Calculated properties

1. CaF₂ (Fm3̄m), oxygen replacing fluorine paired with yttrium replacing calcium, q = 0, C3v: r2SCAN bond length O-Y (at the defect) 2.102 Å, net spin moment 0 μB
2. Ni_Al at the Σ7 (321)[1̄11] STGB in CsCl-type RuAl, solute concentration per unit boundary area: 1.0 nm⁻²: PBEsol + Landauer transport (remark: the same calculation in r2SCAN missed its lab check on pure metals' clean boundaries; may not be converged) specific resistance added to the clean boundary's 0.040 fΩ m², specific resistance 1.11 fΩ m², mean electron reflection probability 60.3 %, Landauer conductance per area 0.5432 ×10¹⁵ S/m²
3. diamond cubic Si, substitutional tellurium dopant paired with a chlorine interstitial defect, ground-state configuration in each charge state: DD-r²SCAN lowest principal value of the elastic dipole (positive if it expands the crystal) (charge +1, Fermi level at the valence band top) 10.8 eV, middle principal value of the elastic dipole (positive if it expands the crystal) (charge +1, Fermi level at the valence band top) 13.3 eV, highest principal value of the elastic dipole (positive if it expands the crystal) (charge +1, Fermi level at the valence band top) 34.9 eV
4. BN, primary B recoil, h-BN structure, bonded to 3 N, 192-atom cell, 0 K, r2SCAN+rVV10 lattice parameters, PKA direction [0.37 -1 0.63 0.62] in four-index notation, 58° off-bond, 0.6 Å impact parameter on the N atom 4.1 Å ahead: r²SCAN molecular dynamics farthest excursion of the struck atom (after a recoil of 11.9 eV) 1.43 Å, farthest excursion of the struck atom (after a recoil of 14.3 eV) 1.69 Å, farthest excursion of the struck atom (after a recoil of 17.2 eV) 2.07 Å, farthest excursion of the struck atom (after a recoil of 18.8 eV) 2.32 Å, farthest excursion of the struck atom (after a recoil of 20.6 eV) 2.67 Å, farthest excursion of the struck atom (after a recoil of 22.6 eV) 2.96 Å
5. rock-salt MgO with 2 Ti for Mg and 2 Mg vacancies in 16 formula units, lowest arrangement found, stress-free, space group C2/m, pseudocubic axes a ≤ b ≤ c, single domain at 0 K and fixed strain: r²SCAN+rVV10 with PBEsol's Born charges and ε∞ (remark: this method missed its lab check; r2SCAN+rVV10 misses the rise in permittivity seen in real (Be,Mg)O films) mean static permittivity 15.0, static permittivity along a 17.8, static permittivity along b 15.5, static permittivity along c 11.9
6. aqueous conversion of [Pb(CH2N5)2(H2O)3] (roughly square pyramidal, singlet, ligand bound by 2 ring N) to [Pb(CH2N5)2(H2O)2] (seesaw, singlet, ligand bound by 2 ring N), balanced by liquid water; ligand, in any protonation state: 5-aminotetrazolate: PBE0-D3(BJ)/SMD//B3LYP-D4 with no outer waters (remark: not checked against measurements) standard Gibbs energy change at 25 °C -9.9 kJ/mol
7. monoclinic ZrO₂, magnesium replacing zirconium paired with an oxygen vacancy, charge -1, spin 1/2, on the O site with 3 Zr at a mean 2.09 Å, about C1 symmetry, nucleus: Zr with 6 O at 2.05 to 2.26 Å, 3.43 Å from the atom with the most spin: HSE06 (remark: hardly checked against measurements for such a metal; the orbital term is left out, and may be large; the isotropic part lacks core polarization) axial ⁹¹Zr hyperfine coupling b (A∥ = a + 2b) -11.9 MHz
8. reactant-side minimum of the gas-phase abstraction Nb(N(CH₃)₂)5 + H = Nb(CH₃NCH₂)(N(CH₃)₂)4 + H₂, doublet spin state: ωB97X-D3(BJ) C-H distance (bond that the reaction breaks) 1.10 Å, C-H Mayer bond order (bond that the reaction breaks) 0.95, H-H distance (bond that the reaction forms) 2.16 Å, H-H Mayer bond order (bond that the reaction forms) 0.00
9. protonolysis reaction SiH₂Cl₂(g) + CH₃CH₂OH(g) → SiH₂ClOCH₂CH₃(g) + HCl(g): PW6B95-D3(BJ)//ωB97X-D3(BJ) reaction enthalpy at 298 K -14.7 kJ/mol
10. AlHI₂ adsorbed on the (100) facet of NiAl with Al as the terminating layer: RPBE//rev-vdW-DF2 (remark: the same calculation in rev-vdW-DF2 missed its lab check on binding energies) harmonic free energy of adsorption at 10 Pa (200 °C) -0.64 eV, harmonic free energy of adsorption at 10 Pa (300 °C) -0.37 eV, harmonic free energy of adsorption at 10 Pa (400 °C) -0.11 eV
11. SiBrI₃ dissociation into SiI₃ and Br on HfSi(210): non-spin-polarized r²SCAN+rVV10//rev-vdW-DF2 (remark: the same calculation in rev-vdW-DF2 missed its lab check; these minima needn't be the lowest) forward barrier from the local minimum just before the transition state -0.002 eV, reverse barrier from the local minimum just after the transition state 0.262 eV
12. clean NiSi(010) (Pnma setting, b the shortest axis), N atom (bonded to 2 H and C, and to Si of the surface) of intact adsorbed MeNH2, surface coverage 0.89 nm⁻²: r²SCAN ΔSCF on r²SCAN+rVV10 geometries (remark: its lab check passed, but had no case like this; the thin slab distorts; the surface is metastable, as it has a lower form) core-level N 1s binding energy (from the Fermi level, calibrated to one measured line) 401.06 eV
13. amorphous In-Ga-Zn-O (In:Ga:Zn = 2:1:3), O atom (of those within 4 Å) whose 1s level changes most at an O vacancy holding one H (charge +1): r²SCAN ΔSCF (remark: not checked against measurements; a learned potential made the glass; some sites include a lasting rearrangement of the glass) scatter (1σ) of the core-level O 1s binding-energy shift (over 21 sites) 0.39 eV
14. amorphous In-Ga-Zn-O (In:Ga:Zn = 1:4:1), Ga atom (bonded to 4 O; 2.44 Å from the defect) at interstitial H (charge -1; as a hydroxyl; nearest metals Ga at 2.4 Å, In at 2.7 Å, Ga at 3.0 Å, Ga at 3.3 Å and Ga at 3.4 Å): HSE06 on r²SCAN geometries (remark: such values missed their lab check; a learned potential made the glass; metals trap two of the electrons, and in HSE06 such forms are almost never as stable as charge +1; includes a lasting rearrangement of the glass; the sign means little, as η is near 1) quadrupole coupling C_Q of ⁷¹Ga 14.2 MHz
15. germanium vacancy close to the Ge(001)/HfO₂ interface, in Ge, 1.8 Å from interface 1 (upper Ge(001) face in contact with HfO₂), site coordinated by 4 Ge: HSE06 (remark: one site in one model; one charge is only metastable; includes a wider rearrangement of the stack; not converged with the cell's size; this method missed its lab check; includes rebonding) vertical level above valence band of Ge (charge -3 to -4) 1.33 eV, relaxation energy after the vertical transition (charge -3 to -4) 0.14 eV, vertical level above valence band of Ge (charge -4 to -3) 0.91 eV, relaxation energy after the vertical transition (charge -4 to -3) 0.28 eV, mass-weighted displacement ΔQ between the charge states (-3/-4) 9.5 amu^½ Å
16. HfSiO4 (I41/amd), vanadium (V, which isn't a vacancy) on Hf's site, net spin 1 μB at charge 0 and 2 μB at charge -1: r²SCAN + one-dimensional multiphonon theory with HSE06 coupling (remark: the carrier changes its orbital on the way; from an extrapolated curve; other routes probably dominate; depends on where the coupling is taken; such values missed their lab check badly, and real capture can be far faster) direct multiphonon capture cross-section at 300 K (hole capture at charge -1) 2.3e-20 cm²